{"compound": "bare Nb(110) surface", "system": "ordered monolayer of the phosphonic acid C12H27O3P (R-PO(OH)2 → RPO3H* + ½ H2, R = dodecyl), packing density 5.21 molecules/nm², 2 per supercell", "method": "optB88-vdW on rev-vdW-DF2 geometries", "remark": "this kind of calculation missed its lab check; such changes were mostly too negative; noisy by about 0.05 eV", "change in work function on coating [eV]": -2.35}
{"compound": "bare Mo(110)", "system": "ordered monolayer of the thiol C7H8S (R-SH → RS* + ½ H2, R = benzyl), 4.09 molecules per nm², 2 per cell", "method": "r2SCAN+rVV10 on rev-vdW-DF2 geometries", "remark": "this kind of calculation missed its lab check; such changes were mostly too negative", "change in work function on coating [eV]": -1.52}